DFT results

Formula  Space group  Case  Functional  Remark  Result
La4O  Pm-3m  -2.4% biaxial strain in the (110) plane  r2SCAN meta-GGA  -  theoretical density 6.976 g/cm³; mean NN distance 2.768 angstrom; minimum first-shell distance around O 2.537 angstrom; distance from oxygen to the furthest atom in its first coordination sphere 2.590 angstrom; lattice strain perpendicular to the (110) planes 1.665 %
SnFe₃Ge₂  No. 191  -  rev-vdW-DF2  -  N(E) within ~0.2 eV of E_F 1.118 states/eV per atom; spin polarization around the Fermi energy -41.10 %; largest local spin magnetic moment μ_spin 1.430 μ_B
Li3UO4  I4/mmm  +3% uniaxial strain along [100]  HSE06 hybrid DFT  -  net magnetization 0.12 Bohr magnetons per atom
Y₂RhSi  No. 38  -  GGA-PBEsol  -  enthalpy of formation -0.86 eV per atom
InAlB₂N₄  No. 6  -  GGA-PBEsol  -  bulk modulus K 237 GPa
Zn₆S₅O  No. 6  -  r²SCAN50+SOC  -  cell volume per atom 18.1 A^3/atom
AuLaO₂  No. 166  -  optB88-vdW  -  cell volume per atom 19.7 A^3/atom
Mg₄La  No. 87  -  GGA-PBEsol  -  enthalpy of formation -0.05 eV per atom
gray antimony (Sb)  -  (11-20) in-plane biaxial strain of -1%  DFT-LDA  doubtful: the k-mesh, or the interpolation on it, may be too coarse  N(E) within ~0.2 eV of E_F 0.069 states/eV per atom
CsRbCaCl4  I4mm  -2.4% biaxial strain in the (001) plane  AM05  -  calculated bandgap 5.14 eV
Hg₂OS  No. 8  -  r²SCAN0  -  calculated lowest direct bandgap 1.000 eV
RbAgS  P-6m2  -  SCAN+rVV10  -  directional harmonic mean hole mass ⟨1/m_h*⟩⁻¹ 0.380 m0
Mg₂Ag₆B  No. 225  -  rSCAN  -  cell volume per atom 16.7 A^3/atom
Zn₅S₂SeTe₂  No. 160  -  B3PW91  -  calculated bandgap 1.65 eV
ordered Sc₀.₅In₀.₅N  No. 59  -  rev-vdW-DF2  -  directional harmonic mean hole mass ⟨1/m_h*⟩⁻¹ 0.577 m0
TaNi2Ga  Fm-3m  on the lattice of HfNi2Ga  GGA-PBEsol  without LO-TO splitting  highest-frequency Γ mode without LO–TO splitting 179 1/cm
TaZn2Si  P4/mmm  -  AM05  -  cell volume per atom 14.3 A^3/atom
CdBe₆S₇  No. 160  -  HISS  -  calculated lowest direct bandgap 3.352 eV; directional harmonic mean hole mass ⟨1/m_h*⟩⁻¹ 0.695 m0
PtNbSe4  P2/m  -  rVV10  -  enthalpy of formation -0.44 eV per atom
InAl₄NAs₄  No. 44  -  r2SCAN meta-GGA  -  softest optical mode frequency at q = 0 (negative if unstable) 50.86 1/cm
ZnAsSe₂S  No. 2  -  MACE-MPA-0+D3(BJ) (machine-learned potential)  without LO-TO splitting  highest-frequency Γ mode without LO–TO splitting 365 1/cm
In3Ga3Sb4As2  P3m1  -  r2SCAN meta-GGA  -  cell volume per atom 29.9 A^3/atom
NbRu₂CN₂  No. 38  -  DFT-LDA  -  N(E) within ~0.2 eV of E_F 0.610 states/eV per atom
CdZn5S3Se3  P3m1  -  PBEsol+D3  -  directional harmonic mean hole mass ⟨1/m_h*⟩⁻¹ 0.341 m0
Sr₃Se₂Te  No. 164  -  PET-OMat-S+D3(BJ) (machine-learned potential)  -  bulk modulus K 42 GPa
Mg₂Sc₂MoWO₈  No. 12  [010] axis strained uniaxially by -0.75%  r2SCAN meta-GGA  not the ground state  softest optical mode frequency at q = 0 (negative if unstable) -267.4 1/cm
Zn₄OTeS₂  No. 111  -  SevenNet-0 (machine-learned potential)  -  S-wave velocity of the polycrystalline material 2.053 km s⁻¹; θ_D from the mean sound velocity 252.7 K
Pt2NiAl3  R3m  +1% biaxial strain in the (11-20) plane, other dimensions held  SevenNet-l3i5 (machine-learned potential)  -  E(ε) − E(0) 1.829 meV per atom; direction-averaged in-plane stress σ_ip (positive for tension) 1.756 GPa
TaMnIrNi  No. 47  lattice parameters set to VMnIrNi values  r2SCAN meta-GGA  -  net magnetization 0.68 Bohr magnetons per atom
TaZrC  P31m  -  r2SCAN meta-GGA  -  theoretical density 10.30 g/cm³; mean NN distance 2.226 angstrom; a 5.564 angstrom; c-axis lattice parameter 5.127 angstrom; mean distance d_avg of the 3 nearest atoms from the Zr site 2.318 angstrom
ScGaAlN3  Imm2  at 2.5 GPa  HSE06 hybrid DFT  -  calculated lowest direct bandgap 3.380 eV
GaPOS₃  No. 1  [001] axis strained uniaxially by -1.2%  evGW@r²SCAN  -  calculated lowest direct bandgap 5.473 eV